G0W0@r2SCAN, with the vacuum from r2SCAN run on Sr2CaWO6 (I4/m), (110) surface (remark: from the mean of two faces 0.9 eV apart; about 1.1 eV more on a face of like energy; the crystal distorts in a learned potential) finished: IP (G0W0) = 6.70 eV, EA (G0W0) = 1.60 eV
r2SCAN, against HSE06's band edges run on Ba2Y2O5 (C2/m), Li at the Y position finished: depth of the defect's deepest level from the nearer band edge = 1.46 eV